Task: estimate the DFT (r2SCAN) result for a Be-on-Si substitution neighboring a Mg-on-Si substitution in 4H-silicon carbide (most stable configuration of each charge state) (remark: not checked against measurements).
Answer: P_min (q = 0), lowest principal value of the elastic dipole tensor Pij (P > 0 for expansion) 1.5 eV, intermediate eigenvalue of the elastic dipole tensor in charge state 0 (positive for lattice expansion) 11.1 eV and highest principal component of the elastic dipole tensor, P_max (charge state 0, positive for expansion of the host) 11.9 eV

Task: estimate the RPBE//rev-vdW-DF2 result for the elementary step CCCC(CF2)O* → CCCC(CF)O* + F* on the Al/Cu-terminated η2-CuAl(001) surface, with cell axes ordered b < c < a (remark: the saddle has no imaginary mode on a rigid slab; the saddle is mainly another motion than the bond's breaking).
Answer: activation barrier relative to the adsorbed reactant 0.31 eV

Task: estimate the r²SCAN on r²SCAN+rVV10 geometries result for a C atom (in CH3; bonded to 3 H, and to 3 Co of the surface; one of 3 alike) of the adsorbed product of the step AlMe* → Al* + Me* (earlier: AlMe3 monomer dissociates at its bond to Me, then the fragment gives Me to the face) on bare Co(0001) surface (adsorbed at an areal density of 1.19/nm²) (remark: the product may have lower forms).
Answer: C Bader charge (ground state) -0.50 e, C Bader charge (core-hole state, incl. hole charge) -1.22 e and Bader electrons gained by the adsorbate upon core-hole creation (overestimates the charge transfer) 0.71

Q: What does DFT (r2SCAN) give for wurtzite Al0.75Sc0.25N with oxygen substituted on 6.25% of anion sites and a compensating cation-vacancy concentration of 2.08% of cation sites ((0001)-oriented film at -1% epitaxial strain, biaxial, one Al35Sc12N45O3 special quasirandom structure, uniform switching through the hexagonal layered (h-BN-type) phase) (remark: the same calculation in r2SCAN+rVV10 missed its lab check; real films switch at far lower fields)?
A: The Ec,int from the path's maximum slope, forward direction is 32.3 MV/cm and the backward-switching intrinsic Ec, from the steepest gradient of the energy–polarization path is 30.9 MV/cm.

Task: estimate the DD-PBE0 on HSE06 geometries result for a C-on-O substitution neighboring a Li interstitial defect in alpha-quartz silica (charge 0, spin 1/2, about C1 symmetry, nucleus: O with 2 Si at 1.60 Å, 2.79 Å from the atom with the most spin).
Answer: a_iso(¹⁷O) -3.86 MHz, anisotropic part b of the ¹⁷O hyperfine interaction (A∥ = a_iso + 2b) -2.83 MHz, ¹⁷O quadrupole coupling constant -5.83 MHz and Voronoi atomic spin population ρ 0.015 electrons

Task: estimate the DFT (r2SCAN) result for an Si₂=N• dangling bond with added H near the polar-face Si3N4/Al0.25Ga0.75N interface (2.8 Å on the a-Si3N4 side of interface 1, Al0.25Ga0.75N(0001) metal face) (remark: one site in one model; this method missed its lab check).
Answer: r(N-H) at charge 0 1.029 Å, harmonic wavenumber of the N-H stretching vibration for charge state 0 3180 cm⁻¹, anharmonic ν̃(N–H) stretch, charge state 0 2932 cm⁻¹, harmonic N–D stretching frequency, charge state 0 2324 cm⁻¹ and anharmonic N–D stretching-mode wavenumber (q = 0) 2192 cm⁻¹

Task: estimate the DFT (r2SCAN) result for an O atom (bonded to 2 In and 1 Ga; 2.75 Å from the defect) at interstitial H (charge -1; as H on metal; nearest metals Ga at 1.7 Å, In at 1.9 Å, Ga at 3.0 Å, In at 3.2 Å and In at 3.4 Å) in amorphous indium gallium oxide with an atomic In:Ga ratio of 2:1 (remark: not checked against measurements; a learned potential made the glass; the structure isn't a minimum in HSE06; usually not the lowest form at this charge; without the cell's charged background, about 0.2 eV higher per unit of positive charge; with the core hole its sign may differ).
Answer: initial-state O 1s binding energy relative to the average for oxygen in the defect-free film -0.62 eV and initial-state O 1s core-level binding energy shift relative to the same atom in the defect-free structure -0.02 eV

Q: What does hybrid DFT (HSE06) give for a Pt interstitial defect in rhombohedral BTO (remark: a lower state may be missing; spin-orbit coupling matters here, and is left out; less sure for a partly filled d or f shell; the host's gap is unsure; this method missed its lab check)?
A: The (3+/4+) level relative to the valence band maximum is 0.55 eV, the (3+/4+) level's depth below the conduction band minimum is 3.61 eV, the (2+/3+) level relative to the valence band maximum is 0.97 eV, the (2+/3+) level's depth below the conduction band minimum is 3.19 eV, the (+/2+) level relative to the valence band maximum is 3.59 eV and the (+/2+) level's depth below the conduction band minimum is 0.57 eV.

Q: What does TASK give for an O vacancy with added F near the interface of SiO2 on Si(001) (model 3) (1.8 Å into the amorphous SiO2 from interface 1) (remark: one site in one model; its depth differs with its charge; the same calculation in HSE06 missed its lab check)?
A: The energy of the +1/0 charge transition level above the valence-band maximum of silicon is 0.47 eV and the energy of the 0/-1 charge transition level above the valence-band maximum of silicon is 0.90 eV.

Task: estimate the r²SCAN+rVV10 on rev-vdW-DF2 geometries result for an ordered monolayer of the amine C4H11N (R-NH2 → RNH2*, R = butyl) on bare Rh(111) (4.02 molecules per nm², 1 per cell) (remark: not checked against measurements).
Answer: monolayer formation energy per molecule from the uncoated substrate and the vapor (negative values favorable) -1.51 eV and work function of the surface without the monolayer 5.24 eV

Q: What does hybrid DFT (HSE06) give for a Ta interstitial defect in Al7BN8 (space group Cm) (ordered alloy) (remark: a lower state may be missing; the guest may have taken a host atom's site; this method missed its lab check on levels)?
A: The emission bandwidth at 300 K for hole capture by a center of charge +2 is 0.61 eV.

Q: What does optB86b-vdW give for a parallel bilayer of CdI2-type ZnCl2 in AbC CaB stacking (registry given bottom first, anions in caps) (remark: not checked against measurements)?
A: The total energy referenced to the AbC AbC stacking order is 50.19 meV per unit cell and the vertical distance between the nearest atomic planes of adjacent layers is 3.579 Å.